Calculations on ZrGeO4 (I41/a) with r2SCAN0 yield an elastic constant C33 of 349 GPa, an elastic constant C44 of 89.3 GPa and an elastic constant C66 of 120 GPa. With DFT (LDA), we obtain for Bi2Mo3O12 (P21/c) (remark: of the electrons alone, at long wavelengths) a refractive index of 2.46 and a birefringence of 0.148. Calculations on o-lithium tetrahydroborate with SCAN yield an energy of formation of -0.39 eV per atom. Experiment gives it a formation enthalpy of -45.6 kcal/mol (298 K). With r2SCAN0, we obtain for trigonal Cs3Bi2I6Cl3 (P-3m1, No. 164) a computed band gap of 3.62 eV. Experimentally, Cs3Bi2I6Cl3 (P-3m1) has a band gap of 2.07 eV.